Q: What does HSE06 give for the C–H complex (C_Si–H_i) in beta-Si3N4 (P6_3/m) (net spin 0 μB at charge +1 and 1 μB at charge 0) (remark: one charge is never the lowest (negative U))?
A: The (+1/0) CTL above the VBM is 2.96 eV and the donor ionization energy (+1/0) is 2.81 eV.

Task: estimate the HSE06 result for Sb on Ga's site in free-standing monolayer GaSe (remark: such values missed their lab check).
Answer: acceptor ionization energy (0/−1) 2.34 eV, (0/−1) CTL below the CBM 0.51 eV, Fermi-level position of the 0/-1 charge-state transition, with the vacuum level as zero -3.97 eV, (−1/−2) CTL above the VBM 3.01 eV, (−1/−2) CTL below the CBM -0.16 eV and Fermi-level position of the -1/-2 charge-state transition, with the vacuum level as zero -3.30 eV

Task: estimate the DD-RSH-CAM result for an As dopant on a N site in Al7 In1 N8 (Cm) (an ordered alloy, on the 2a site with 4 Al neighbours at a mean 1.94 Å).
Answer: (+2/+1) CTL above the VBM 1.07 eV, (+2/+1) CTL below the CBM 4.15 eV, (+1/0) CTL above the VBM 1.58 eV and donor ionization energy (+1/0) 3.64 eV

Q: What does G0W0@r2SCAN + r2SCAN relaxation energies give for Zn in an interstitial position in N2 O1 Si2 (Cmc2_1) (remark: a lower state may be missing; the host's gap may be too narrow; the carriers probably lie mostly on the host's atoms; not converged with the cell's size; not checked against measurements)?
A: The (+1/0) CTL above the VBM is 3.99 eV and the (0/−2) CTL above the VBM is 6.46 eV.

Task: estimate the DD-r2SCAN result for a native F interstitial in Ca1 F2 (Fm-3m) (in its lowest form at each charge) (remark: not checked against measurements).
Answer: acceptor ionization energy (0/−1) 4.17 eV, d(ET − EV)/dp, 0/-1 level 13 meV/GPa and ∂(E_CBM − ε(0/-1))/∂P 58 meV/GPa

Task: estimate the HISS result for the Se–vacancy complex (Se_Si–Va_Si) in Si (net spin 2 μB at charge 0 and 1 μB at charge -1) (remark: the spin is unsure; this method missed its lab check).
Answer: acceptor ionization energy (0/−1) 1.37 eV and (0/−1) CTL below the CBM 0.05 eV

Task: estimate the r2SCAN with HSE06 band edges + a hydrogenic model with r2SCAN's band mass result for a Cl dopant on an O site in O3 W1 (P2_1/c) (on the 4e site with 2 W neighbours at a mean 1.97 Å) (remark: the host's gap is unsure; this method missed its lab check).
Answer: (+1/0) CTL above the VBM 3.09 eV and donor ionization energy (+1/0) 0.01 eV

Task: estimate the r2SCAN result for interstitial Ga in amorphous SiBCN containing 8% H (mean over cells' lowest sites) (remark: not checked against measurements; the glass is a bond-switching model; the guest binds to a flaw of the glass in some cells; a charge between them is left out, as it didn't stay on the guest).
Answer: (+3/+1) CTL above the VBM 0.04 eV

Task: estimate the G0W0@r2SCAN + r2SCAN relaxation energies result for a substitutional Sc atom in diamond (C) (remark: less sure for a partly filled d or f shell; the host's gap may be too narrow; not converged with the cell's size; not checked against measurements).
Answer: (+1/0) CTL above the VBM 1.10 eV and acceptor ionization energy (0/−1) 2.45 eV

Q: What does r2SCAN give for a Sb dopant on a N site in Al1 N1 (in its lowest form at each charge) (remark: not checked against measurements)?
A: The (+1/0) CTL above the VBM is 1.53 eV, the d(ET − EV)/dp, +1/0 level is 10 meV/GPa and the ∂(E_CBM − ε(+1/0))/∂P is 32 meV/GPa.

Task: estimate the HSE06 result for the C–C complex (C_O–C_O) in monoclinic HfO2 (P2_1/c) (in its lowest form at each charge) (remark: its two charges lie on unlike sites or axes; not checked against measurements).
Answer: (+1/0) CTL above the VBM 3.68 eV, d(ET − EV)/dp, +1/0 level 37 meV/GPa and ∂(E_CBM − ε(+1/0))/∂P -37 meV/GPa

Task: estimate the HSE06 result for the Sn vacancy in free-standing puckered monolayer SnSe (remark: a shallow level, mostly set by the cell's size; depends on the cell's size; one charge is never the lowest in HSE06 (negative U); such values missed their lab check).
Answer: (−1/−2) CTL above the VBM 0.61 eV, (−1/−2) CTL below the CBM 0.99 eV and Fermi-level position of the -1/-2 charge-state transition, with the vacuum level as zero -4.16 eV

Q: What does HISS give for a substitutional S atom in Ge (net spin 0 μB at charge +2 and 1 μB at charge +1) (remark: this method missed its lab check)?
A: The (+2/+1) CTL above the VBM is 0.50 eV and the (+2/+1) CTL below the CBM is 0.56 eV.
In the lab, Ge (Fd-3m) shows a defect level below the conduction band of 590 meV (for S, substitutional double donor, singly ionised state D+ (+/++)) and a defect level below the conduction band of 280 meV (for S, double donor, neutral state D0 (0/+), substitutional).

Q: What does r2SCAN with HSE06 band edges give for a Re dopant on a Zr site in O2 Zr1 (P4_2/nmc) (remark: spin-orbit coupling matters here, and is left out; less sure for a partly filled d or f shell; the host's gap may be too narrow)?
A: The acceptor ionization energy (0/−1) is 4.40 eV and the (0/−1) CTL below the CBM is 1.31 eV.

Q: What does DD-RSH-CAM give for a Mo dopant on a Sr site in cubic SrTiO3 (Pm-3m) (remark: less sure for a partly filled d or f shell)?
A: The (+4/+2) CTL above the VBM is 2.41 eV and the (+4/+2) CTL below the CBM is 1.86 eV.

Q: What does HSE06 give for O_i in a-In-Zn-O (In:Zn = 1:5) (at a site where it rests at charge 0 as a peroxide ion, with O bonded to In at 2.13 Å, In at 2.44 Å, and O bonded to Zn at 1.97 Å, Zn at 2.07 Å, In at 2.22 Å) (remark: a learned potential made the glass; not checked against measurements, and a related check on crystals missed; one site in one model)?
A: The (0/−2) CTL above the VBM is 1.21 eV.